Calculated properties

formula	system	method	remark	C_Q(¹⁷O) [MHz]	EFG asymmetry parameter η
InGaZnO4 (amorphous, quench rate = 270 K/ps)	O atom (bonded to 1 In and 2 Ga; 2.74 Å from the defect) at an O vacancy holding two H (charge 0; as two H on metals; the missing O was bonded to 2 In, 1 Ga and 1 Zn; nearest metals Ga at 1.8 Å, In at 2.2 Å, In at 2.3 Å, Zn at 2.3 Å and In at 3.6 Å)	DFT (r2SCAN)	such values missed their lab check; a learned potential made the glass	4.47	0.48